| crystal | functional | 0 K thermochemical limit for the reaction [eV] |
|---|---|---|
| gas-phase electron-impact dissociative ionization CBrI + e⁻ → I⁺ + CBr + 2e⁻ | PBE0-D3(BJ)//ωB97X-D3(BJ) | 12.45 |